DFT results

Formula  Symmetry  System  experiment  Method  Calculated E_gap [eV]
Na2HfWO6  No. 148  -  -  AM05  2.37
Al5P2As2Bi  R3m  -1.5% biaxial strain in the (0001) plane, other dimensions held  -  HSEsol  0.00
MgPbAsP  No. 24  -  -  r2SCAN+D3(BJ)  0.46
MnB4  Pnnm  -  -  r2SCAN+SOC  0.00
Sr4As2ClBr  No. 10  +2% (100) biaxial strain, out-of-plane dimension fixed  -  HISS  2.23
BaAlNiGe2  No. 22  -  -  PBEsol+DMFT  0.00
Ag2Bi2SeSF4  No. 38  -  -  HSE06  3.05
La2Ti2SiO9  No. 12  -  -  HISS  5.15
Na3LuF6  No. 146  -  -  MVS  6.89
magnesium orthotitanate (Mg2TiO4)  No. 164  +3% [1-100]/[0001] shear strain  -  HSE06  6.05
Nb2Ru2CN  No. 6  -  -  vdW-DF2  0.00
IrRu  No. 221  -  -  HSE12  0.00
SnGe3Si6  R3m  -  -  mTASK  0.76
Rh3Pt3Au2Zn4  No. 139  -2.4% axial strain along [001] at fixed cross-section  -  HSE06  0.00
In3BN3P  P3m1  +2% biaxial strain in the (11-20) plane, other dimensions held  -  r2SCAN  0.00
tungsten(VI) oxide (WO3)  No. 113  (001) plane strained biaxially by +0.75%  unstrained WO3 (P21/c): band gap = 2.76 eV  SCAN+rVV10  1.75